Calculated properties

A complex of Ge incorporated on the Si sublattice and a Si vacancy defect in 4H-silicon carbide (space group P6₃mc) (on the hexagonal site of Si and the hexagonal site of Si, net spin 3 μB at charge -1 and 2 μB at charge -2, in a metastable form at charge -2) was studied in HISS + one-dimensional multiphonon theory with HSE06 coupling (remark: the spin is unsure; the pair isn't bound at some charges; from an extrapolated curve; such values missed their lab check badly, and real capture can be far faster), where its direct multiphonon electron capture cross-section at 300 K, charge state -1 equals 2.7e-18 cm².
Mo at the Σ3 (111)[1-10] symmetric tilt grain boundary in fcc Ir (one solute atom per 0.77 nm²) was studied in DFT-PBEsol (remark: the same calculation in r2SCAN missed its lab check), where its min E_seg vs. substitutional solute in bulk Ir (E_seg < 0: segregation favored) equals -0.08 eV.
Within DD-RSH-CAM + a hydrogenic model with r2SCAN's band mass, Pd incorporated on the Sb sublattice in monoclinic BiSbTe₃ (space group P2/m) (an ordered alloy) (remark: an unsure finite-size correction; spin-orbit coupling matters here, and is left out; less sure for a partly filled d or f shell; this method missed its lab check) is found to have a (0/-) CTL above the VBM of 0.00 eV and a (0/-) CTL below the CBM of 0.47 eV.
Within r2SCAN on HSE06 geometries, a complex of N incorporated on the O sublattice and a Si-on-Hf antisite defect in zircon-type hafnium silicate (charge -2, spin 1/2, about C1 symmetry) is found to have a spin population summed over all Hf atoms of 0.01 electrons, a spin population summed over all N atoms of 0.06 electrons, a spin population summed over all O atoms of 0.28 electrons and a spin population summed over all Si atoms of 0.65 electrons.
Within r2SCAN on HSE06 geometries, a complex of Al incorporated on the Zr sublattice and an interstitial H atom in HZO (space group Pc) (polar orthorhombic phase, Hf and Zr in alternate (001) planes, charge -1, spin 1/2, about C1 symmetry, nucleus: Zr with 7 O at 2.09 to 2.48 Å, with the most spin) (remark: hardly checked against measurements for such a metal; this charge is never the stable one; much of the isotropic part may be the PAW potential's error; the isotropic part is numerically unsure by about 3 MHz; the orbital term is left out, and may be large; the isotropic part lacks core polarization; in a test radical the isotropic part was over 25% off the all-electron value) is found to have a ⁹¹Zr Fermi contact term A_iso of 61.2 MHz.
A C atom (in C2H5Zn; bonded to 3 H and C) of the adsorbed product of the step O-H* + ZnEt2 → O-ZnEt* + C2H6 on TiN(111) covered by 2/3 ML O + 1/3 ML OH, both on the N sites that continue the bulk lattice (coverage 1.08 per nm²) was studied in PBEsol ΔSCF on r2SCAN+rVV10 geometries (remark: not checked against measurements; an idealized termination; the product may have lower forms; the hole is probably overscreened in this small cell), where its C 1s CLS (reference: C bonded to 3 H and C in gas-phase Et2Zn, work function φ of the adsorbate-free surface added) equals -1.25 eV.
Within ωB97X-D3(BJ), an intermediate along the protonolysis pathway Rh(CH₂CHCH₂)(CO)₂(g) + PH₃(g) → Rh(PH₂)(CO)₂(g) + CH₃CHCH₂(g) (singlet, whose only reacting bonds are the old Rh-C and the new Rh-P) is found to have a scissile Rh–C bond distance of 2.17 angstrom, a MBO(Rh–C) for the bond broken during the reaction of 1.55, a scissile H–P bond distance of 2.60 angstrom, a MBO(H–P) for the bond broken during the reaction of 0.07, a Rh–P separation for the bond created by the reaction of 2.38 angstrom and a Mayer bond order of the Rh–P bond formed in the reaction of 0.90.
gaseous SiO(OH)2 (name: dihydroxooxosilicon) was studied in G0W0@ωB97X-D3(BJ)//ωB97X-D3(BJ) (remark: not checked against measurements), where its binding energy of the occupied level numbered 9 from the HOMO, degenerate sets counted once equals 20.8 eV, its binding energy of the occupied level numbered 10 from the HOMO, degenerate sets counted once equals 28.6 eV and its binding energy of the occupied level numbered 11 from the HOMO, degenerate sets counted once equals 33.0 eV.